First-principles data

A neutral oxygen vacancy in α-cristobalite O2Si (24-atom cell, O-rich) was studied in PBEsol (remark: doubtful), where its defect formation energy equals 5.2 eV.

A neutral cerium vacancy in silver cerium yttrium selenide Ag2CeYSe4 (space group C2/m) (32-atom cell, from the pure elements) was studied in MACE-MPA-0 (machine-learned potential), where its defect formation energy equals 3.6 eV.

A neutral selenium vacancy in Se2Si (space group Ibam) (48-atom cell, Si-rich) was studied in PBE+D3(BJ), where its defect formation energy equals 1.5 eV.

Within SevenNet-0 (machine-learned potential), a neutral gallium-on-indium antisite in indium gallium aluminum antimonide InGaAlSb3 (space group Imm2) (30-atom cell, from the pure elements) is found to have a defect formation energy of -0.1 eV.

A neutral interstitial lithium atom in Al4N3P (space group P3m1) (32-atom cell, from the pure elements) was studied in MACE-MPA-0 (machine-learned potential), where its defect formation energy equals 0.7 eV.

Within PW91, a neutral nitrogen-on-carbon antisite in CHfN3Ti3 (space group R3m) (32-atom cell, from the pure elements) (remark: doubtful: it includes the strain energy of another functional's geometry) is found to have a defect formation energy of -2.0 eV.

A neutral interstitial lithium atom in Al3BN4 (space group P-42m) (under +2.4% of biaxial strain in the (001) plane, 32-atom cell, from the pure elements) was studied in r2SCAN (remark: doubtful: it includes the strain energy of another functional's geometry), where its defect formation energy equals 1.4 eV.

A neutral sulfur interstitial in Mo2S3Se (space group P3m1) (24-atom cell, from the pure elements) was studied in PBE+D3(BJ), where its defect formation energy equals 2.7 eV.

A neutral germanium interstitial in Ge3N8Si3 (space group P-6) (28-atom cell, from the pure elements) was studied in LDA (remark: doubtful: it includes the strain energy of another functional's geometry), where its defect formation energy equals 4.8 eV.

Within PET-OMat-S (machine-learned potential), a neutral aluminum vacancy (site 5 of 6) in gallium aluminum phosphide GaAl6P7 (space group Cm) (42-atom cell, from the pure elements) is found to have a defect formation energy of 5.2 eV.

Within SevenNet-0 (machine-learned potential), a neutral niobium vacancy in Cr3Si-type Nb3Os (32-atom cell, Nb-rich) is found to have a defect formation energy of 2.6 eV.

A neutral tellurium vacancy in Mg4S2SeTe (space group P3m1) (32-atom cell, from the pure elements) was studied in SevenNet-l3i5 (machine-learned potential), where its defect formation energy equals 2.6 eV.

Within PW91, a neutral nitrogen vacancy (site 1 of 3) in scandium indium nitride Sc4InN5 (space group R-3m) (30-atom cell, from the pure elements) (remark: doubtful: it includes the strain energy of another functional's geometry) is found to have a defect formation energy of 3.5 eV.

Within r2SCAN, a neutral titanium-on-silicon antisite (site 2 of 2) in O8Si3Ti (space group Cmmm) (24-atom cell, from the pure elements) (remark: doubtful: it includes the strain energy of another functional's geometry) is found to have a defect formation energy of -0.8 eV.

A neutral silicon vacancy in tetragonal Si2W (space group I4/mmm) (27-atom cell, W-rich) was studied in PBEsol, where its defect formation energy equals 2.2 eV.

Within MACE-MPA-0 (machine-learned potential), a neutral nitrogen vacancy (site 4 of 8) in Ge5N8Si (space group Pm) (28-atom cell, from the pure elements) is found to have a defect formation energy of 2.0 eV.

Within MACE-MPA-0 (machine-learned potential), a neutral S vacancy in Pb3S2Se (space group P-3m1) (24-atom cell, from the pure elements) is found to have a defect formation energy of 2.0 eV.

A neutral B vacancy (site 2 of 4) in B6P5N (space group Cm) (36-atom cell, from the pure elements) was studied in PBEsol, where its defect formation energy equals 3.2 eV.

A neutral phosphorus vacancy in zinc-blende AlP (54-atom cell, P-rich) was studied in PBEsol, where its defect formation energy equals 4.2 eV.

Within optB86b-vdW, a neutral silicon-on-carbon antisite (site 3 of 3) in C3GeSi3Sn (space group P3m1) (32-atom cell, from the pure elements) (remark: doubtful: it includes the strain energy of another functional's geometry) is found to have a defect formation energy of 1.7 eV.

A neutral ruthenium vacancy in FeSi-type RuSi (32-atom cell, Ru-rich) was studied in r2SCAN (remark: doubtful: it includes the strain energy of another functional's geometry), where its defect formation energy equals 1.4 eV.

A neutral silver vacancy in magnesium silver copper antimonide Mg2AgCuSb2 (space group R3m) (24-atom cell, from the pure elements) was studied in PBE+D3 (remark: doubtful: it includes the strain energy of another functional's geometry), where its defect formation energy equals 0.1 eV.

A neutral Ga vacancy in GaSb (space group P3m1) (36-atom cell, Sb-rich) was studied in r²SCAN+D4 (remark: doubtful: it includes the strain energy of another functional's geometry), where its defect formation energy equals 1.9 eV.

A neutral arsenic-on-aluminum antisite (next to 1 As and 3 P) in Al2AsP (space group R3m) (28-atom cell, from the pure elements) was studied in SevenNet-0 (machine-learned potential), where its defect formation energy equals 1.7 eV.